DFT results

According to r²SCAN+rVV10, CsF5OW (space group Cm) has a calculated density of 4.99 g/cm^3 and an E_coh per atom of 5.04 eV atom⁻¹. According to r²SCAN+rVV10, LiEuInS3 (space group Cmcm) (remark: the magnetic order is undecided) has a largest local moment of 6.81 μ_B, a saturation magnetic polarisation J_s of 0.68 T, a spin polarization ratio at the Fermi energy (absolute value) of 89 % and an energy change from FM to the most stable non-FM ordering of 2 meV per magnetic atom. As measured, Br3OW (phase not stated) has a formation enthalpy of -527 kJ/mol (single crystal). At the r²SCAN+U+rVV10 level, Br3OW (space group C2/m) shows a formation energy of -1.02 eV atom⁻¹. At the r2SCAN level, the hafnium rhenium silicide HfReSi (space group P-62m) shows a formation energy of -0.84 eV atom⁻¹. At the r²SCAN+U level, the lithium manganese oxide LiMn5O8 (space group C2/m) (remark: the magnetic order is undecided) shows a magnetic moment of 0.71 μB/atom. According to r2SCAN, PdPtAg2 intermetallic (space group R-3m) has a magnetic moment of 0.00 μB/atom. According to HSE06, the rubidium palladium fluoride RbPdF3 (space group Pm-3m) has a calculated band gap of 3.62 eV. According to r²SCAN+rVV10, PbV2O5 (space group Pmmn) has a magnetic moment of 0.00 μB/atom.